Calculated properties

PBEsol run on Fe₂PtNi in P2/m finished: mean distance from the Pt site to its 12 nearest neighbours = 2.585 Å
LDA run on Fe₃CoPt₈ in P2/m (remark: not the ground state) finished: mean distance from the Pt site to its 12 nearest neighbours = 2.691 Å
PBEsol run on RhPtAl₂ in C2/m finished: mean distance from the Pt site to its 12 nearest neighbours = 2.740 Å
PBEsol run on FePt2Ni in P2/m finished: mean distance from the Pt site to its 12 nearest neighbours = 2.659 Å